Relaxed structures from a DFT study of WCl5 adsorbed on Si-terminated tetragonal WSi2(112) precovered with 6.4 Cl per nm²

They can include metastable forms and reference structures, such as a clean host or a free molecule. Learned potentials proposed many of the starting structures, and made any amorphous part.

A slab (Cl13Si60W25, net moment 1.5 μB), relaxed in rev-vdW-DF2 with the first 48 atoms held:
98
Lattice="12.8777 0 0 -3.2607 9.6582 0 0 0 30" pbc="T T F"
Si 3.079 3.092 6
Si 9.518 3.092 6
Si -0.154 6.311 6
Si 6.285 6.311 6
Si 3.051 9.531 6
Si 9.49 9.531 6
Si 5.51 2.3 6.67
Si 11.949 2.3 6.67
Si 2.276 5.519 6.67
Si 8.715 5.519 6.67
Si -0.957 8.739 6.67
Si 5.482 8.739 6.67
W 1.479 1.485 7.321
W 7.918 1.485 7.321
W 4.685 4.705 7.321
W 11.124 4.705 7.321
W 1.451 7.924 7.321
W 7.89 7.924 7.321
Si 3.887 0.671 7.973
Si 10.326 0.671 7.973
Si 0.654 3.89 7.973
Si 7.093 3.89 7.973
Si 3.86 7.109 7.973
Si 10.299 7.109 7.973
Si 3.085 3.098 8.643
Si 9.524 3.098 8.643
Si -0.148 6.317 8.643
Si 6.29 6.317 8.643
Si 3.057 9.537 8.643
Si 9.496 9.537 8.643
W 5.493 2.283 9.294
W 11.932 2.283 9.294
W 2.26 5.503 9.294
W 8.699 5.503 9.294
W -0.973 8.722 9.294
W 5.465 8.722 9.294
Si 1.462 1.468 9.946
Si 7.901 1.468 9.946
Si 4.668 4.688 9.946
Si 11.107 4.688 9.946
Si 1.435 7.907 9.946
Si 7.874 7.907 9.946
Si 3.893 0.676 10.616
Si 10.332 0.676 10.616
Si 0.66 3.896 10.616
Si 7.099 3.896 10.616
Si 3.866 7.115 10.616
Si 10.304 7.115 10.616
W 3.07 3.087 11.243
W 3.04 9.525 11.239
W 9.508 3.091 11.254
W -0.143 6.312 11.254
W 6.29 6.308 11.256
W 9.488 9.535 11.283
Si 2.28 5.516 11.864
Si 8.707 5.516 11.882
Si 5.477 8.746 11.872
Si -0.954 8.753 11.883
Si 5.507 2.278 12.012
Si 11.946 2.284 12.018
Si 1.472 1.502 12.746
Si 7.879 1.476 12.789
Si 4.684 4.677 12.753
Si 11.113 4.667 12.753
Si 1.454 7.892 12.775
Si 7.886 7.899 12.786
W 3.883 7.127 13.12
W 10.322 7.117 13.13
W 3.905 0.671 13.21
W 10.312 0.674 13.172
W 7.133 3.944 13.186
W 0.709 3.961 13.174
Si 3.095 3.088 13.809
Si 9.514 3.056 13.838
Si -0.179 6.272 13.823
Si 6.254 6.279 13.838
Si 3.108 9.482 13.823
Si 9.616 9.445 13.862
Si 8.939 5.438 14.486
Si 2.462 5.5 14.46
Si -0.749 8.6 14.516
Si 5.613 8.672 14.498
Si 11.569 1.336 15.147
Si 4.781 1.369 15.401
Cl -0.109 3.159 15.447
Cl 6.247 3.089 15.48
Cl 2.339 5.666 16.538
Cl 8.864 5.447 16.578
Cl -0.966 8.428 16.593
Cl 5.512 8.429 16.572
Cl 3.176 2.247 16.788
Cl 5.679 0.198 16.884
Cl 11.469 0.842 17.141
Cl 5.16 3.934 18.786
Cl 1.272 3.422 19.078
W 3.378 2.669 19.313
Cl 3.558 0.462 19.618
Cl 3.476 3.17 21.53

A slab (Cl13Si60W25, net moment 0.5 μB), relaxed in rev-vdW-DF2 with the first 48 atoms held:
98
Lattice="12.8777 0 0 -3.2607 9.6582 0 0 0 30" pbc="T T F"
Si 3.079 3.092 6
Si 9.518 3.092 6
Si -0.154 6.311 6
Si 6.285 6.311 6
Si 3.051 9.531 6
Si 9.49 9.531 6
Si 5.51 2.3 6.67
Si 11.949 2.3 6.67
Si 2.276 5.519 6.67
Si 8.715 5.519 6.67
Si -0.957 8.739 6.67
Si 5.482 8.739 6.67
W 1.479 1.485 7.321
W 7.918 1.485 7.321
W 4.685 4.705 7.321
W 11.124 4.705 7.321
W 1.451 7.924 7.321
W 7.89 7.924 7.321
Si 3.887 0.671 7.973
Si 10.326 0.671 7.973
Si 0.654 3.89 7.973
Si 7.093 3.89 7.973
Si 3.86 7.109 7.973
Si 10.299 7.109 7.973
Si 3.085 3.098 8.643
Si 9.524 3.098 8.643
Si -0.148 6.317 8.643
Si 6.29 6.317 8.643
Si 3.057 9.537 8.643
Si 9.496 9.537 8.643
W 5.493 2.283 9.294
W 11.932 2.283 9.294
W 2.26 5.503 9.294
W 8.699 5.503 9.294
W -0.973 8.722 9.294
W 5.465 8.722 9.294
Si 1.462 1.468 9.946
Si 7.901 1.468 9.946
Si 4.668 4.688 9.946
Si 11.107 4.688 9.946
Si 1.435 7.907 9.946
Si 7.874 7.907 9.946
Si 3.893 0.676 10.616
Si 10.332 0.676 10.616
Si 0.66 3.896 10.616
Si 7.099 3.896 10.616
Si 3.866 7.115 10.616
Si 10.304 7.115 10.616
W 3.067 3.082 11.245
W 3.04 9.518 11.23
W 9.496 3.095 11.284
W -0.149 6.318 11.331
W 6.284 6.298 11.259
W 9.489 9.531 11.274
Si 2.267 5.518 11.867
Si -0.979 8.749 11.905
Si 5.5 8.682 11.904
Si 5.504 2.256 11.983
Si 11.936 2.29 12.012
Si 8.657 5.498 12.083
Si 4.677 4.654 12.581
Si 7.918 7.943 12.605
Si 1.459 1.523 12.712
Si 7.884 1.472 12.72
Si 11.116 4.725 12.714
Si 1.468 7.894 12.689
W 3.88 0.687 13.149
W 3.896 7.12 13.146
W 10.312 0.653 13.165
W 0.711 3.951 13.163
W 10.361 7.18 13.191
W 7.052 3.903 13.274
Si 9.659 3.003 13.825
Si 3.111 3.105 13.809
Si 2.978 9.512 13.783
Si 9.623 9.512 13.842
Si -0.178 6.184 14.036
Si 2.47 5.461 14.413
Si 5.739 5.87 14.365
Si -0.651 8.648 14.482
Si 5.262 9.057 14.502
Si 8.558 4.609 15.102
Si 11.551 1.292 15.166
Si 4.419 1.325 15.42
Cl -0.018 3.043 15.414
Cl 9.169 6.659 15.38
Cl 6.192 2.628 15.55
Cl 5.659 5.832 16.471
W -0.068 7.266 16.492
Cl 2.002 5.747 16.552
Cl 1.748 9.174 16.624
Cl 5.109 9.169 16.576
Cl 3.278 2.219 16.928
Cl -1.351 5.466 17.018
Cl 8.605 3.972 17.068
Cl -1.763 8.802 17.066
Cl 11.378 0.903 17.171
Cl 0.587 7.353 18.756

A slab (Cl13Si60W25, net moment 1.1 μB), relaxed in rev-vdW-DF2 with the first 48 atoms held:
98
Lattice="12.8777 0 0 -3.2607 9.6582 0 0 0 30" pbc="T T F"
Si 3.079 3.092 6
Si 9.518 3.092 6
Si -0.154 6.311 6
Si 6.285 6.311 6
Si 3.051 9.531 6
Si 9.49 9.531 6
Si 5.51 2.3 6.67
Si 11.949 2.3 6.67
Si 2.276 5.519 6.67
Si 8.715 5.519 6.67
Si -0.957 8.739 6.67
Si 5.482 8.739 6.67
W 1.479 1.485 7.321
W 7.918 1.485 7.321
W 4.685 4.705 7.321
W 11.124 4.705 7.321
W 1.451 7.924 7.321
W 7.89 7.924 7.321
Si 3.887 0.671 7.973
Si 10.326 0.671 7.973
Si 0.654 3.89 7.973
Si 7.093 3.89 7.973
Si 3.86 7.109 7.973
Si 10.299 7.109 7.973
Si 3.085 3.098 8.643
Si 9.524 3.098 8.643
Si -0.148 6.317 8.643
Si 6.29 6.317 8.643
Si 3.057 9.537 8.643
Si 9.496 9.537 8.643
W 5.493 2.283 9.294
W 11.932 2.283 9.294
W 2.26 5.503 9.294
W 8.699 5.503 9.294
W -0.973 8.722 9.294
W 5.465 8.722 9.294
Si 1.462 1.468 9.946
Si 7.901 1.468 9.946
Si 4.668 4.688 9.946
Si 11.107 4.688 9.946
Si 1.435 7.907 9.946
Si 7.874 7.907 9.946
Si 3.893 0.676 10.616
Si 10.332 0.676 10.616
Si 0.66 3.896 10.616
Si 7.099 3.896 10.616
Si 3.866 7.115 10.616
Si 10.304 7.115 10.616
W -0.143 6.309 11.249
W 3.068 3.09 11.257
W 9.508 3.09 11.252
W 6.297 6.304 11.255
W 3.042 9.531 11.265
W 9.484 9.534 11.284
Si 2.279 5.515 11.867
Si 8.708 5.518 11.881
Si -0.957 8.745 11.88
Si 5.484 8.736 11.872
Si 5.5 2.281 12.024
Si 11.946 2.278 12.019
Si 1.47 1.505 12.749
Si 7.902 1.499 12.722
Si 11.116 4.67 12.734
Si 4.675 4.657 12.772
Si 1.456 7.894 12.775
Si 7.897 7.895 12.775
W 3.888 7.111 13.116
W 10.326 7.114 13.129
W 3.88 0.671 13.193
W 10.307 0.671 13.175
W 7.143 3.95 13.18
W 0.701 3.964 13.174
Si 9.519 3.047 13.833
Si -0.177 6.277 13.816
Si 6.265 6.265 13.831
Si 3.198 9.438 13.82
Si 3.078 3.061 13.867
Si 9.625 9.443 13.866
Si 8.988 5.406 14.485
Si 2.451 5.502 14.462
Si -0.742 8.602 14.522
Si 5.687 8.605 14.508
Si 11.574 1.329 15.144
Si 5.163 1.244 15.194
Cl -0.199 3.208 15.426
Cl 6.329 3.096 15.48
Cl 2.284 5.755 16.528
Cl 8.902 5.409 16.578
Cl -0.936 8.383 16.593
Cl 5.473 8.444 16.581
Cl 2.58 2.233 16.925
Cl 5.466 0.423 17.064
Cl 11.491 0.827 17.137
Cl 4.598 3.922 18.779
Cl 0.676 3.735 19.055
W 2.705 2.79 19.214
Cl 2.815 0.612 19.716
Cl 2.84 3.369 21.441

A slab (Cl13Si60W25, net moment 0.9 μB), relaxed in rev-vdW-DF2 with the first 48 atoms held:
98
Lattice="12.8777 0 0 -3.2607 9.6582 0 0 0 30" pbc="T T F"
Si 3.079 3.092 6
Si 9.518 3.092 6
Si -0.154 6.311 6
Si 6.285 6.311 6
Si 3.051 9.531 6
Si 9.49 9.531 6
Si 5.51 2.3 6.67
Si 11.949 2.3 6.67
Si 2.276 5.519 6.67
Si 8.715 5.519 6.67
Si -0.957 8.739 6.67
Si 5.482 8.739 6.67
W 1.479 1.485 7.321
W 7.918 1.485 7.321
W 4.685 4.705 7.321
W 11.124 4.705 7.321
W 1.451 7.924 7.321
W 7.89 7.924 7.321
Si 3.887 0.671 7.973
Si 10.326 0.671 7.973
Si 0.654 3.89 7.973
Si 7.093 3.89 7.973
Si 3.86 7.109 7.973
Si 10.299 7.109 7.973
Si 3.085 3.098 8.643
Si 9.524 3.098 8.643
Si -0.148 6.317 8.643
Si 6.29 6.317 8.643
Si 3.057 9.537 8.643
Si 9.496 9.537 8.643
W 5.493 2.283 9.294
W 11.932 2.283 9.294
W 2.26 5.503 9.294
W 8.699 5.503 9.294
W -0.973 8.722 9.294
W 5.465 8.722 9.294
Si 1.462 1.468 9.946
Si 7.901 1.468 9.946
Si 4.668 4.688 9.946
Si 11.107 4.688 9.946
Si 1.435 7.907 9.946
Si 7.874 7.907 9.946
Si 3.893 0.676 10.616
Si 10.332 0.676 10.616
Si 0.66 3.896 10.616
Si 7.099 3.896 10.616
Si 3.866 7.115 10.616
Si 10.304 7.115 10.616
W 3.059 3.091 11.249
W -0.163 6.307 11.244
W 6.297 6.311 11.244
W 9.518 3.086 11.287
W 3.035 9.532 11.305
W 9.487 9.51 11.261
Si 2.245 5.522 11.907
Si 8.729 5.514 11.872
Si 5.471 8.748 11.872
Si 5.506 2.299 12.004
Si 11.946 2.316 12.006
Si -0.975 8.708 11.979
Si 1.531 7.867 12.603
Si 7.902 1.515 12.743
Si 4.66 4.669 12.728
Si 11.163 4.739 12.691
Si 1.485 1.514 12.758
Si 7.862 7.895 12.753
W 3.908 7.121 13.133
W 3.909 0.695 13.158
W 10.319 0.656 13.173
W 0.701 3.998 13.207
W 7.131 3.961 13.169
W 10.287 7.077 13.175
Si 12.653 0.173 13.788
Si 3.119 3.05 13.835
Si 9.479 3.226 13.828
Si 6.236 6.278 13.798
Si 3.194 9.48 13.904
Si -0.461 6.11 14.383
Si 2.593 5.396 14.508
Si 8.624 5.656 14.491
Si 5.699 8.619 14.511
Si 0.214 8.408 14.594
Si 5.056 1.351 15.242
Si 10.93 1.963 15.16
Cl -2.764 8.495 15.332
Cl -0.035 2.991 15.439
Cl 6.339 3.194 15.424
Cl -0.913 5.848 16.46
Cl 2.7 5.252 16.591
Cl 8.459 5.638 16.569
Cl 5.741 8.298 16.571
Cl 1.261 8.391 16.631
Cl 2.405 1.401 17.043
Cl 10.412 1.824 17.141
W 4.576 1.026 17.805
Cl 6.839 0.783 18.042
Cl 4.711 3.138 18.564
Cl 0.611 9.349 19.508

A slab (Cl13Si60W25, net moment 1 μB), relaxed in rev-vdW-DF2 with the first 48 atoms held:
98
Lattice="12.8777 0 0 -3.2607 9.6582 0 0 0 30" pbc="T T F"
Si 3.079 3.092 6
Si 9.518 3.092 6
Si -0.154 6.311 6
Si 6.285 6.311 6
Si 3.051 9.531 6
Si 9.49 9.531 6
Si 5.51 2.3 6.67
Si 11.949 2.3 6.67
Si 2.276 5.519 6.67
Si 8.715 5.519 6.67
Si -0.957 8.739 6.67
Si 5.482 8.739 6.67
W 1.479 1.485 7.321
W 7.918 1.485 7.321
W 4.685 4.705 7.321
W 11.124 4.705 7.321
W 1.451 7.924 7.321
W 7.89 7.924 7.321
Si 3.887 0.671 7.973
Si 10.326 0.671 7.973
Si 0.654 3.89 7.973
Si 7.093 3.89 7.973
Si 3.86 7.109 7.973
Si 10.299 7.109 7.973
Si 3.085 3.098 8.643
Si 9.524 3.098 8.643
Si -0.148 6.317 8.643
Si 6.29 6.317 8.643
Si 3.057 9.537 8.643
Si 9.496 9.537 8.643
W 5.493 2.283 9.294
W 11.932 2.283 9.294
W 2.26 5.503 9.294
W 8.699 5.503 9.294
W -0.973 8.722 9.294
W 5.465 8.722 9.294
Si 1.462 1.468 9.946
Si 7.901 1.468 9.946
Si 4.668 4.688 9.946
Si 11.107 4.688 9.946
Si 1.435 7.907 9.946
Si 7.874 7.907 9.946
Si 3.893 0.676 10.616
Si 10.332 0.676 10.616
Si 0.66 3.896 10.616
Si 7.099 3.896 10.616
Si 3.866 7.115 10.616
Si 10.304 7.115 10.616
W 3.07 3.089 11.25
W 9.509 3.09 11.255
W -0.143 6.306 11.258
W 6.296 6.306 11.255
W 3.042 9.534 11.28
W 9.481 9.533 11.279
Si 2.273 5.519 11.876
Si 8.714 5.517 11.876
Si -0.96 8.736 11.876
Si 5.479 8.738 11.877
Si 5.505 2.281 12.019
Si 11.943 2.282 12.021
Si 1.461 1.496 12.723
Si 7.901 1.499 12.728
Si 4.682 4.665 12.755
Si 11.122 4.665 12.762
Si 1.457 7.894 12.772
Si 7.894 7.895 12.771
W 3.886 7.114 13.125
W 10.323 7.113 13.127
W 3.867 0.672 13.174
W 10.306 0.673 13.178
W 0.712 3.955 13.175
W 7.147 3.956 13.174
Si 3.089 3.048 13.828
Si 9.526 3.058 13.839
Si -0.17 6.271 13.838
Si 6.268 6.276 13.831
Si 3.176 9.437 13.856
Si 9.615 9.435 13.855
Si 2.552 5.409 14.475
Si 8.945 5.441 14.479
Si -0.763 8.614 14.509
Si 5.675 8.615 14.513
Si 5.134 1.32 15.146
Si 11.578 1.315 15.149
Cl -0.071 3.117 15.449
Cl 6.345 3.131 15.452
Cl 2.511 5.386 16.565
Cl 8.815 5.47 16.568
Cl -1.033 8.501 16.58
Cl 5.413 8.483 16.586
Cl 5.008 0.816 17.135
Cl 11.471 0.811 17.139
Cl -0.987 5.047 18.348
Cl 1.718 7.584 19.467
Cl 1.737 4.389 19.941
W 0.146 6.073 19.986
Cl -1.453 7.749 20.046
Cl -0.289 5.592 22.134

A slab (Cl8Si60W24), relaxed in rev-vdW-DF2 with the first 48 atoms held:
92
Lattice="12.8777 0 0 -3.2607 9.6582 0 0 0 30" pbc="T T F"
Si 3.079 3.092 6
Si 9.518 3.092 6
Si -0.154 6.311 6
Si 6.285 6.311 6
Si 3.051 9.531 6
Si 9.49 9.531 6
Si 5.51 2.3 6.67
Si 11.949 2.3 6.67
Si 2.276 5.519 6.67
Si 8.715 5.519 6.67
Si -0.957 8.739 6.67
Si 5.482 8.739 6.67
W 1.479 1.485 7.321
W 7.918 1.485 7.321
W 4.685 4.705 7.321
W 11.124 4.705 7.321
W 1.451 7.924 7.321
W 7.89 7.924 7.321
Si 3.887 0.671 7.973
Si 10.326 0.671 7.973
Si 0.654 3.89 7.973
Si 7.093 3.89 7.973
Si 3.86 7.109 7.973
Si 10.299 7.109 7.973
Si 3.085 3.098 8.643
Si 9.524 3.098 8.643
Si -0.148 6.317 8.643
Si 6.29 6.317 8.643
Si 3.057 9.537 8.643
Si 9.496 9.537 8.643
W 5.493 2.283 9.294
W 11.932 2.283 9.294
W 2.26 5.503 9.294
W 8.699 5.503 9.294
W -0.973 8.722 9.294
W 5.465 8.722 9.294
Si 1.462 1.468 9.946
Si 7.901 1.468 9.946
Si 4.668 4.688 9.946
Si 11.107 4.688 9.946
Si 1.435 7.907 9.946
Si 7.874 7.907 9.946
Si 3.893 0.676 10.616
Si 10.332 0.676 10.616
Si 0.66 3.896 10.616
Si 7.099 3.896 10.616
Si 3.866 7.115 10.616
Si 10.304 7.115 10.616
W 3.07 3.09 11.253
W 9.509 3.09 11.253
W -0.143 6.306 11.256
W 6.296 6.306 11.256
W 3.042 9.533 11.279
W 9.481 9.533 11.279
Si 2.274 5.518 11.876
Si 8.713 5.518 11.876
Si -0.96 8.737 11.876
Si 5.479 8.737 11.876
Si 5.504 2.281 12.02
Si 11.943 2.281 12.02
Si 1.462 1.497 12.725
Si 7.9 1.498 12.725
Si 4.682 4.665 12.757
Si 11.121 4.665 12.757
Si 1.457 7.895 12.771
Si 7.896 7.895 12.772
W 3.886 7.113 13.127
W 10.325 7.113 13.126
W 3.867 0.672 13.176
W 10.306 0.672 13.176
W 0.71 3.956 13.175
W 7.148 3.956 13.175
Si 3.087 3.052 13.834
Si 9.526 3.052 13.834
Si -0.169 6.273 13.833
Si 6.269 6.273 13.833
Si 3.178 9.437 13.854
Si 9.617 9.435 13.855
Si 2.533 5.422 14.481
Si 8.973 5.421 14.481
Si -0.759 8.611 14.512
Si 5.677 8.613 14.512
Si 5.139 1.318 15.146
Si 11.58 1.315 15.146
Cl -0.09 3.129 15.453
Cl 6.35 3.129 15.452
Cl 2.45 5.428 16.571
Cl 8.891 5.428 16.571
Cl -1.02 8.48 16.583
Cl 5.418 8.483 16.583
Cl 5.027 0.802 17.132
Cl 11.472 0.798 17.132
